DFT results

crystal & symmetry & system & functional & remark & result \\
\hline
VNb$_2$B$_6$ & No. 191 & - & phonons alone in PBEsol, at 300 K & - & electronic mean free path ℓ at T = 300 K 7.9 nm \\
CuBTeS & No. 9 & - & HSE06 & - & a-axis lattice thermal conductivity at 300 K (BTE, HSE06) 6.51 W/mK; HSE06 phonon thermal conductivity in the b direction at 300 K from Boltzmann transport theory 5.45 W/mK; component of the lattice thermal conductivity tensor along c at 300 K (DFT-HSE06, BTE) 7.45 W/mK; mean free path above which phonons carry half of the heat at 300 K (Boltzmann transport, HSE06) 129.9 nm; κ$_L$,avg (300 K, isotopically pure, BTE, HSE06) 6.55 W/mK; HSE06-BTE ratio of four-phonon to total scattering for heat-conducting modes at T = 300 K 6.2 % \\
Pt2AuZn4 & R-3m & - & r²SCAN & - & ΔE$_f$ -0.42 eV per atom \\
Ba$_4$P$_2$O & No. 14 & - & HSEsol & - & calculated E$_g$ 1.54 eV \\
Ru$_2$HoSiC & No. 63 & - & anisotropic Eliashberg theory in r²SCAN & - & anisotropic Eliashberg Tc with the r2SCAN functional (incl. SOC correction, if any) 0.6 K \\
α-ThC$_2$ & - & - & r²SCAN & - & total magnetic moment per atom 0.00 μB/atom \\
CuAl3P2Se2 & P-4m2 & - & HSE06 with spin-orbit coupling where it matters, averaged at 300 K, over all directions & - & HSE06 mean hole effective mass m$_h$* 1.07 m₀ \\
SnAl$_4$Sb$_2$Te & No. 121 & - & r²SCAN+rVV10 & - & mass per unit volume 4.19 g/cm3; E$_{compound}$ − E$_{competing}$ phases 42 meV atom⁻¹; cohesive energy (E$_{coh}$) 3.50 eV per atom \\
Pt2InGa & P21/m & - & r²SCAN, from the optical spectrum & - & free-carrier plasma energy 6.27 eV \\
Pd13Te2 & C2/m & - & r²SCAN & - & bulk modulus K 157 GPa \\
chalcopyrite SnBeAs$_2$ & No. 122 & - & r²SCAN & - & aa component of the lattice thermal conductivity tensor at 300 K (BTE with r2SCAN force constants) 26.61 W/mK; b-axis lattice thermal conductivity at 300 K from the Boltzmann transport equation with r2SCAN 26.61 W/mK; c-axis κ$_{lat}$ at 300 K from first-principles Boltzmann transport (r²SCAN) 23.97 W/mK; cutoff MFP giving half of the total lattice thermal conductivity at 300 K by the BTE with the r2SCAN meta-GGA 234.3 nm; isotropic average of the lattice thermal conductivity tensor at 300 K without isotopic disorder (phonon Boltzmann equation, r2SCAN meta-GGA) 27.55 W/mK; four-phonon scattering fraction for heat-carrying modes at 300 K from the Boltzmann transport equation with r2SCAN 7.5 % \\
InMgCuTe$_3$ & No. 20 & gap: HSE06, wavelength: 248, period: 100, width: 30, height: 150 & an index that was given by hand & with an index that was given by hand & 248 nm extinction ratio as a wire-grid polarizer 43.3 dB; wire-grid polarizer transmittance at 248 nm 41 %; optical constant n of the film at a wavelength of 248 nm 2.83; Im(ñ) of the film at 248 nm 1.41 \\
BaSi$_6$N$_8$ & No. 44 & - & r²SCAN & - & bulk modulus K 171 GPa \\
SnSiO$_3$ & No. 148 & - & HSE06+D3 & - & calculated minimum direct energy gap 3.78 eV; mass per unit volume 5.04 g/cm3; E$_{compound}$ − E$_{competing}$ phases 46 meV atom⁻¹ \\
In$_3$Ti$_{10}$Sb$_3$ & No. 189 & (0001) facet & r²SCAN & - & specific surface energy 1.42 J m-2 \\
Zn$_7$Ba$_2$F$_{18}$ & No. 2 & - & HSE06 & - & calculated E$_g$ 6.74 eV \\